Calculated properties

| crystal | symmetry | case | theory | remark | result |
|---|---|---|---|---|---|
| Al(C$_{2}$H$_{5}$)Cl$_{2}$ adsorbed on the Al/Ir-terminated IrAl(110) surface | - | - | rev-vdW-DF2 | - | maximum Al-Cl bond length within the adsorbate 2.34 angstrom |
| wurtzite OZn | - | manganese atom occupying a zinc lattice site (Mn$_{\mathrm{Zn}}$), charge +1, spin 2, about Cs symmetry, nucleus: Zn with 4 O at 1.96 to 2.02 Å, 3.27 Å from the atom with the most spin, mean of 2 alike | r2SCAN on HSE06 geometries | the isotropic part lacks core polarization | ⁶⁷Zn isotropic hyperfine interaction A$_{iso}$ 1.56 MHz; axial hyperfine parameter b(⁶⁷Zn) (where A∥ = a + 2b) 0.14 MHz |
| bare RuAl(110) | - | surface Ru atom (bonded to 6 Al and 4 Ru, and to C of the adsorbate; 0.1 Å above the adsorbate-free surface's top heavy atom; one of 2 alike) beside reacted Mo(CO)6 (split into C5MoO5 (on Al and Ru) and CO (on Al and Ru)), coverage 1.00 per nm² | PBEsol ΔSCF on r2SCAN+rVV10 geometries | its lab check passed, but had no case like this; other products may be lower | XPS chemical shift of Ru 3d5/2 from the substrate component 0.03 eV |
| IrZr | Cmcm, no. 63 | J ∥ [10$\bar{1}$] on (111), single crystal, Fuchs-Sondheimer-type diffuse surfaces with p = 0 | r2SCAN + a Boltzmann size-effect model | not checked against measurements; its bulk resistivity comes from a calculation that missed its lab check | electrical resistivity at T = 295 K for a square cross-section interconnect line with 5 nm width 42.9 micro-ohm cm; electrical resistivity at T = 295 K for a square cross-section interconnect line with 10 nm width 27.5 micro-ohm cm; electrical resistivity at T = 295 K for a square cross-section interconnect line with 20 nm width 19.6 micro-ohm cm |
| Ta2C | P-3m1 | H trapped at a vacancy of C, H next to 6 Ta, including the vacancy's formation, H taken from H2 gas, removed C referred to the pure element | r2SCAN+rVV10 on rescaled r2SCAN geometries | not checked against measurements | dissolution energy neglecting zero-point vibrations 2.91 eV; solution energy including r2SCAN zero-point energy 2.89 eV |
| Th solute atom in the Σ9 (221)/[1$\bar{1}$0] symmetric tilt GB of face-centred cubic Ir | - | 0.89 nm² per solute atom | RPBE | the same calculation in r2SCAN missed its lab check | segregation energy at the preferred site with respect to the substitutional position in bulk Ir (negative = exothermic) -2.13 eV |
| amorphous indium gallium zinc oxide with an atomic ratio of In:Ga:Zn = 2:1:3 | - | Zn atom (with a share of the trapped electrons; neighbours O at 1.87, 2.19 and 2.22 Å; nearest metal In at 2.46 Å; 2.41 Å from the defect) at an O vacancy holding one H (charge -1; as H on metal; the missing O was bonded to 1 In, 1 Ga and 2 Zn; nearest metals In at 1.9 Å, Ga at 1.9 Å, Zn at 2.4 Å, Zn at 2.4 Å and Zn at 3.4 Å) | HSE06 ΔSCF on r2SCAN geometries | not checked against measurements; a learned potential made the glass; it may ionize in a larger cell; metals trap two of the electrons, and in HSE06 such forms are almost never as stable as charge +1; without the cell's charged background, about 0.2 eV higher per unit of positive charge | Zn 2p core-level binding energy shift relative to the Zn average in the defect-free film 0.52 eV |
| H at the (10-12)[1-210] symmetric tilt grain boundary in hcp Ru | - | interstitial, 2.92 solute atoms per nm² | PBEsol + Landauer transport | the same calculation in r2SCAN missed its lab check on pure metals' clean boundaries | solute-induced increase in specific grain boundary resistance -0.003 fΩ m²; specific resistance 0.540 fΩ m²; ⟨R⟩, average electron reflection probability 48.3 %; area-normalized Landauer conductance 0.8940 ×10¹⁵ S/m² |
| Mo(110) (clean surface) | - | surface Mo atom (bonded to H and 10 Mo, and to Si of the adsorbate; level with the adsorbate-free surface's top heavy atom; one of 2 alike) beside intact adsorbed SiH2Cl2, at a coverage of 0.89/nm² | PBEsol ΔSCF on r2SCAN+rVV10 geometries | its lab check passed, but had no case like this; at best metastable, as a reacted form is lower | binding energy of the Mo 3d5/2 photoemission line (zero at the Fermi level, calibrated using one measured line) 227.63 eV; XPS chemical shift of Mo 3d5/2 from the substrate component -0.26 eV |
| gas-phase dissociative electron attachment e⁻ + LaCl3(NCMe) → LaCl2(NCMe)⁻ + Cl | - | NCMe: acetonitrile | PBE0-D3(BJ)//ωB97X-D3(BJ) | not checked against measurements | thermochemical threshold at 0 K 3.10 eV |
| vacancy-compensated Al-doped Pca2₁ Hf$_{0.5}$Zr$_{0.5}$O$_{2}$, Al on 6.25% of cation sites and vacancies on 1.56% of O sites | - | uniform cation-plane-crossing switching path through Pbcm (oxygen crosses), (001) film, ε$_{biax}$ = -1%, one quasirandom Hf$_{15}$Zr$_{15}$Al$_{2}$O$_{63}$ cell | HSE06 on r2SCAN+rVV10 geometries | not checked against measurements | energy barrier for polarization reversal 162.3 meV per formula unit |
| reaction Al(C2H5)(acac)* → Al(acac)* + C2H5* on Al/Ni-terminated NiAl(110) | - | acac: acetylacetonate | rev-vdW-DF2 | this method puts whole depositions too far uphill | Δ$_{r}$E for separately adsorbed species 0.60 eV |
| A-La$_{2}$O$_{3}$ | - | zinc atom occupying a lanthanum lattice site (Zn$_{\mathrm{La}}$), overall spin moment 2 μB when the defect charge is +1, 1 μB when it is 0 | DD-r2SCAN + one-dimensional multiphonon theory with HSE06 coupling | the same atoms are lower as another defect; the host also self-traps holes; from an extrapolated curve; such values missed their lab check badly, and real capture can be far faster | hole capture cross section by direct multiphonon emission at 300 K for the defect in charge state 0 3.2e-15 cm² |
| the gas-phase dissociation Hf(NMe2)3(OH)⁺ → Hf(NMe2)3⁺ + OH | - | - | ωB97M-V//ωB97X-D3(BJ) | not checked against measurements | dissociation energy at 0 K 3.99 eV |
| InGaZnO$_{4}$ in the amorphous phase | - | In atom (bonded to 6 O; 3.03 Å from the defect) at interstitial H (charge +1; as a hydroxyl; nearest metals In at 2.4 Å, In at 2.6 Å, Ga at 2.9 Å, In at 3.0 Å and Ga at 3.1 Å) | HSE06 on r2SCAN geometries | such values missed their lab check, which had only other elements; a learned potential made the glass | ¹¹⁵In nuclear quadrupole coupling constant (C_Q) 96 MHz |
| Zn and Ge co-doped wurtzite AlN (8.33% and 8.33% of cation sites, respectively) | - | σ = 0, single SQS configuration, Al$_{40}$Zn$_{4}$Ge$_{4}$N$_{48}$ | r²SCAN | the same calculation in r2SCAN+rVV10 missed its lab check | thickness-mode electromechanical coupling coefficient kt² 5.1 % |